Simulation summary

When K2H2S3O11 (C2) is calculated with r2SCAN+rVV10, the calculated least direct gap is 6.21 eV. We ran r2SCAN+U+rVV10 on monoclinic Fe₅O₃Br₉ (Cm) and found that its largest atomic moment is 3.50 μB, its magnetisation is 0.00 T and its lead of parallel spins over the best other order is -254 meV per magnetic atom.